DFT results

According to MACE-MPA-0 (machine-learned potential), tetragonal YRh2GeP (I4mm) (remark: without LO-TO splitting) has a top optical phonon of 337 cm⁻¹. At the r2SCAN level, monoclinic Li2CdSiS2Te2 (C2) (remark: without LO-TO splitting) shows a top optical phonon of 507 cm⁻¹. According to PET-OMat-S (machine-learned potential), tetragonal Hf2TaSi2 (P4/mbm) (remark: without LO-TO splitting) has a top optical phonon of 444 cm⁻¹. At the SevenNet-l3i5+D3(BJ) (machine-learned potential) level, orthorhombic NaAlZr2O6 (Pmm2) (remark: without LO-TO splitting) shows a top optical phonon of 758 cm⁻¹.